Computed values

An In atom (bonded to 5 O; 3.93 Å from the defect) at an O vacancy holding two H (charge +2; as one H on metal and a hydroxyl; the missing O was bonded to 2 In and 1 Zn; nearest metals Zn at 1.9 Å, In at 2.3 Å, In at 2.5 Å, Zn at 2.7 Å and In at 3.4 Å) in amorphous In-Zn oxide (In:Zn = 5:1) was studied in LAK on r²SCAN geometries (remark: such values missed their lab check, which had only other elements; a learned potential made the glass; the sign means little, as η is near 1), where its quadrupole coupling C_Q of ¹¹⁵In equals -210 MHz.
An In atom (bonded to 7 O; 2.60 Å from the defect) at interstitial H (charge -1; as a hydroxyl; nearest metals Zn at 2.2 Å, In at 2.4 Å, In at 2.6 Å, In at 2.8 Å and Ga at 3.3 Å) in amorphous mixed oxide of indium, gallium and zinc in the atomic proportions 2:3:1 was studied in LAK on r²SCAN geometries (remark: such values missed their lab check, which had only other elements; a learned potential made the glass; metals trap two of the electrons, and in HSE06 such forms are almost never as stable as charge +1), where its quadrupole coupling C_Q of ¹¹⁵In equals 191 MHz.
Within HSE06 on r²SCAN geometries, an In atom (bonded to 5 O and 1 H; to 5 O without the defect; 1.92 Å from the defect) at interstitial H (charge -1; as H on metal; nearest metals In at 1.8 Å, In at 1.9 Å, Zn at 2.9 Å, In at 3.0 Å and In at 3.2 Å) in indium zinc oxide (amorphous, 2 In per 1 Zn) (remark: such values missed their lab check, which had only other elements; a learned potential made the glass; usually not the lowest form at this charge) is found to have a quadrupole coupling C_Q of ¹¹⁵In of -120 MHz.
An In atom (bonded to 6 O at 2.15 to 2.25 Å) in amorphous mixed oxide of indium, gallium and zinc in the atomic proportions 4:1:1 (defect-free, melt-quenched sample 7) was studied in HSE06 on r²SCAN geometries (remark: such values missed their lab check, which had only other elements; a learned potential made the glass), where its quadrupole coupling C_Q of ¹¹⁵In equals 177 MHz.
An In atom (bonded to 5 O and 1 H; to 6 O without the defect; 2.01 Å from the defect) at an O vacancy holding one H (charge +1; as H on metal; the missing O was bonded to 3 In; nearest metals In at 2.1 Å, In at 2.3 Å, In at 2.5 Å, Zn at 3.4 Å and In at 3.5 Å) in amorphous In-Ga-Zn oxide (In:Ga:Zn = 5:1:6) was studied in DFT-r2SCAN (remark: such values missed their lab check, which had only other elements; a learned potential made the glass), where its quadrupole coupling C_Q of ¹¹⁵In equals -307 MHz and its field-gradient asymmetry η equals 0.32.
An In atom (bonded to 5 O; 3.21 Å from the defect) at an O vacancy holding one H (charge -1; as H on metal; the missing O was bonded to 1 In, 2 Ga and 1 Zn; nearest metals Ga at 1.6 Å, Ga at 1.6 Å, Zn at 2.1 Å, In at 2.1 Å and In at 3.7 Å) in amorphous mixed oxide of indium, gallium and zinc in the atomic proportions 2:1:1 was studied in HSE06 on r²SCAN geometries (remark: such values missed their lab check, which had only other elements; a learned potential made the glass; it may ionize in a larger cell; metals trap two of the electrons, and in HSE06 such forms are almost never as stable as charge +1), where its quadrupole coupling C_Q of ¹¹⁵In equals -140 MHz.
An In atom (with a share of the trapped electrons; neighbours O at 2.13, 2.18, 2.23, 2.25 and 2.55 Å; nearest metal In at 2.86 Å; 4.11 Å from the defect) at an O vacancy holding one H (charge -1; as H on metal; the missing O was bonded to 3 Ga; nearest metals Ga at 1.9 Å, Ga at 2.1 Å, Ga at 2.4 Å, Ga at 2.7 Å and Ga at 3.4 Å) in indium gallium oxide (amorphous, 1 In per 2 Ga) was studied in DFT-r2SCAN (remark: such values missed their lab check, which had only other elements; a learned potential made the glass; it may ionize in a larger cell; metals trap two of the electrons, and in HSE06 such forms are almost never as stable as charge +1), where its quadrupole coupling C_Q of ¹¹⁵In equals 317 MHz and its field-gradient asymmetry η equals 0.18.
Within DFT-r2SCAN, an In atom (bonded to 5 O; 3.33 Å from the defect) at an O vacancy holding two H (charge 0; as two H on metals; the missing O was bonded to 2 In and 1 Ga; nearest metals In at 1.8 Å, Ga at 2.0 Å, In at 2.9 Å, Zn at 3.1 Å and In at 3.3 Å) in amorphous In-Ga-Zn oxide (In:Ga:Zn = 3:1:1) (remark: such values missed their lab check, which had only other elements; a learned potential made the glass; includes a lasting rearrangement of the glass) is found to have a quadrupole coupling C_Q of ¹¹⁵In of -120 MHz and a field-gradient asymmetry η of 0.77.